| Crystal | Space group | Theory | ω_max [cm-1] | Average phonon frequency ⟨ω⟩ [cm-1] | Debye temperature from the mean phonon frequency [K] | Largest phonon band gap [cm-1] | Zero-point energy (ZPE) [meV/atom] | c_V(298 K) [J g⁻¹ K⁻¹] |
|---|---|---|---|---|---|---|---|---|
| rhombohedral CdCl₆K₄ | R3̄c | r2SCAN+rVV10 | 234 | 127 | 244 | 0 | 23.6 | 0.550 |